r²SCAN+U gives Ba₂Ni₃F₁₀ (C2/m) a vib. free energy (50 K) of 46 meV per atom, a vib. free energy (100 K) of 43 meV per atom, a vib. free energy (200 K) of 30 meV per atom, a vib. free energy (298 K) of 7 meV per atom, a vib. free energy (600 K) of -103 meV per atom and a vib. free energy (1000 K) of -307 meV per atom.
r²SCAN+rVV10 predicts that Ca₃BiP (Pnma) has an upper limit of the phonon spectrum of 345 cm-1, a frequency of the uppermost LO branch as q → 0 of 345 cm-1, a mean phonon frequency of 155 cm-1, a Debye temperature from the mean lattice vibrational frequency of 298 K, a largest phonon band gap of 0 cm-1 and a zero-point energy of 28.9 meV per atom.
r²SCAN predicts that LaCuIn (P6̄2m) (remark: without LO-TO splitting) has a maximum zone-center phonon frequency (no LO-TO splitting) of 164 cm-1.
r²SCAN gives Ga₄CO₄ (Cmc2₁) (temperature: 300 K) a median phonon mean free path for heat conduction of 190 nm, a median group velocity of heat-carrying phonons of 3.1 km s⁻¹ and a median lifetime of heat-carrying phonons of 48 ps.
HSE06+SOC predicts that p-type carriers in Zn₄SeS₃ (R3m) has a Seebeck coefficient α for a doping density of 1e+18/cm³ at 300 K of 450 uV/K, a Seebeck coefficient α for a doping density of 1e+19/cm³ at 300 K of 253 uV/K, a Seebeck coefficient α for a doping density of 1e+20/cm³ at 300 K of 77 uV/K and a Seebeck coefficient α for a doping density of 1e+21/cm³ at 300 K of 33 uV/K.
r²SCAN predicts that LaMgAl₁₁O₁₉ (P6₃mc) has a highest longitudinal piezoelectric constant e of 0.69 C/m2, a longitudinal d_max of 2.5 pC/N, a maximum shear piezoelectric charge constant of 2.5 pC/N, a magnitude of dh of 1.4 pC/N, an effective g33 along the optimum direction of 23.1 mV m/N and a largest squared electromechanical coupling coefficient for thickness vibration of 1.4 %.
r²SCAN predicts that Ca₂Al₂SiO₇ (P2₁) (remark: signs depend on the cell's orientation) has an ionic contribution to the Pockels coefficient r43 of 0.34 pm/V, an ionic contribution to the Pockels coefficient r52 of -0.20 pm/V, an ionic contribution to the Pockels coefficient r12 of -0.15 pm/V, an ionic contribution to the Pockels coefficient r32 of -0.28 pm/V, an ionic contribution to the Pockels coefficient r63 of -0.10 pm/V and an ionic contribution to the Pockels coefficient r41 of -0.08 pm/V.
r²SCAN and HSE06 predicts that CaNbSi2O7 (C2) (remark: signs depend on the cell's orientation) has a piezoelectric coefficient d34 of -8.6 pC/N and a piezoelectric coefficient d36 of 4.4 pC/N.
r²SCAN gives AgTiF₆ (P1̄) (temperature: 300 K) a lattice thermal conductivity κL of an individual 100 nm crystallite along the a axis of 1.9 W/m-K, an intragrain lattice thermal conductivity along b for a grain size of 100 nm of 1.6 W/m-K and an intragrain lattice thermal conductivity along c for a grain size of 100 nm of 1.9 W/m-K.
HSE06+SOC gives electrons in paraelectric SbSI (Pnma) a Seebeck coefficient α for a doping density of 1e+18/cm³ at 300 K of -527 uV/K, a Seebeck coefficient α for a doping density of 1e+19/cm³ at 300 K of -330 uV/K, a Seebeck coefficient α for a doping density of 1e+20/cm³ at 300 K of -142 uV/K and a Seebeck coefficient α for a doping density of 1e+21/cm³ at 300 K of -23 uV/K.
r²SCAN+SOC gives holes in ZrW2O8 (P213) (remark: The holes are so heavy that they may hop rather than move in bands, which the calculation assumes) a maximum PF/τ at 300 K of 9.2 ×10¹⁰ W/(m K² s), a maximum PF/τ at 600 K of 8.7 ×10¹⁰ W/(m K² s) and a maximum PF/τ at 900 K of 7.5 ×10¹⁰ W/(m K² s).
HSE gives FePO₄ (P6₄22) an electronic part of the relative permittivity (εel) of 2.78, an optical refractive index of 1.67, a birefringence Δn of 0.025, a below-gap reflectance of 0.063 and an optical polarizability of 8.57 Å³ per formula unit. When FePO4 (phase not stated) is measured, the refractive index is 1.77 (at 589 nm, greatest principal value).
r²SCAN predicts that MgTaN₂ (I4₁/amd) has a pressure coefficient of the highest-frequency mode of 3.5 cm-1/GPa, a Grueneisen coefficient of the highest-lying vibrational mode of 1.52, a smallest Gruneisen parameter of phonon modes at 50 cm-1 and above of 0.98 and a volumetric elastic modulus of 259 GPa.
r²SCAN+rVV10 and r²SCAN gives BiSe₂ (C2/m) a strongest infrared line wavenumber of 61 cm-1, an integrated intensity of the strongest infrared absorption band of 553 km/mol, a total infrared intensity of 1121 km/mol and a highest polar LO phonon frequency of 165 cm-1.
r²SCAN+rVV10 gives Sr₂BiGaS₅ (Cmc2₁) a Ps of 27.5 μC/cm², a switching energy barrier ΔE (upper limit) of 177 meV per atom, a polar double-well depth (upper bound) of 162 meV per atom, an upper limit on the intrinsic ferroelectric switching field Esw of 107 MV/cm and an energy of the nonpolar reference structure relative to the polar phase of 162 meV per atom.
r²SCAN+SOC gives p-type carriers in Sr₃SeS₂ (Immm) a Seebeck coefficient α for a doping density of 1e+18/cm³ at 300 K of 503 uV/K, a Seebeck coefficient α for a doping density of 1e+19/cm³ at 300 K of 311 uV/K, a Seebeck coefficient α for a doping density of 1e+20/cm³ at 300 K of 147 uV/K and a Seebeck coefficient α for a doping density of 1e+21/cm³ at 300 K of 55 uV/K.
r²SCAN and r²SCAN+rVV10 predicts that PtS₂ (P6₃mc) (remark: signs depend on the cell's orientation) has an electro-optic coefficient r33 of 5.17 pm/V, an electro-optic coefficient r51 of 1.59 pm/V and an electro-optic coefficient r13 of 0.82 pm/V.
r²SCAN+rVV10 predicts that Rb₃K₂AuBi₂ (R3̄m) has a single-axis rms displacement u_rms (Rb, 0 K) of 0.062 Å, a single-axis rms displacement u_rms (K, 0 K) of 0.069 Å, a single-axis rms displacement u_rms (Au, 0 K) of 0.044 Å and a single-axis rms displacement u_rms (Bi, 0 K) of 0.043 Å.
r²SCAN+SOC predicts that electrons in BaPt2S3 (P41212) (remark: The undoped crystal's own electrons and holes change the coefficient by 10 μV/K or more up to 10¹⁸ per cm³ at 900 K, and the second set's often at heavier doping and lower temperature too. Those values hang on the gap, and on giving electrons and holes the same relaxation time. r2SCAN usually makes a gap too narrow. HSE06 gives these bands a gap of 2.06 eV) has a Seebeck coefficient α for a doping density of 1e+18/cm³ at 300 K of -660 uV/K, a Seebeck coefficient α for a doping density of 1e+19/cm³ at 300 K of -462 uV/K, a Seebeck coefficient α for a doping density of 1e+20/cm³ at 300 K of -265 uV/K and a Seebeck coefficient α for a doping density of 1e+21/cm³ at 300 K of -86 uV/K.
HSE gives tetragonal Na₃SbS₄ an electronic part of the relative permittivity (εel) of 4.16, an optical refractive index of 2.04, a birefringence Δn of 0.014, a below-gap reflectance of 0.117 and an optical polarizability of 22.9 Å³ per formula unit.
HSE06+SOC gives electron transport in V₂O₅ (C2/m) a Seebeck coefficient α for a doping density of 1e+18/cm³ at 600 K of -731 uV/K, a Seebeck coefficient α for a doping density of 1e+19/cm³ at 600 K of -533 uV/K, a Seebeck coefficient α for a doping density of 1e+20/cm³ at 600 K of -336 uV/K and a Seebeck coefficient α for a doping density of 1e+21/cm³ at 600 K of -151 uV/K.
HSE06+SOC gives p-type carriers in KBe₂(BO₃)F₂ (R32) a maximum PF/τ at 300 K of 16 ×10¹⁰ W/(m K² s), a maximum PF/τ at 600 K of 25 ×10¹⁰ W/(m K² s) and a maximum PF/τ at 900 K of 29 ×10¹⁰ W/(m K² s).
PBEsol+SOC predicts that Mg₂Tl (P6̄2m) has an unscreened plasma frequency of 5.3 eV, a root mean square electron velocity on the Fermi surface of 0.81 ×10⁶ m/s, a D(EF) including both spins of 0.37 per eV per atom, an electron-phonon coupling parameter λep of 0.53, an electron-phonon coupling parameter for transport of 0.52 and a phonon energy ħω where cumulative λtr(ω) reaches λtr/2 of 6.4 meV.
r²SCAN+U predicts that NiAsO4 (I41md) (at 300 K) has an a-axis lattice thermal conductivity of 12 W/m-K, a κL along b of 12 W/m-K and a κ_lat (c axis) of 24 W/m-K.